Computed values

When Zr3TaN (Pm-3m) is calculated with HSE06, the mean atomic volume is 18.0 Å^3/atom.
When Sc2AlN3 (I4/mmm) (uniaxial strain ∥ [001]: +0.75%) is calculated with PET-MAD-S 1.6 (machine-learned potential), the mean atomic volume is 10.4 Å^3/atom.
We ran PET-OMat-S (machine-learned potential) on YIrCoSi2 (I-4m2) and found that its mean atomic volume is 15.7 Å^3/atom.
We ran HSE06 on LiSrCuF6 (P312) and found that its mean atomic volume is 13.3 Å^3/atom.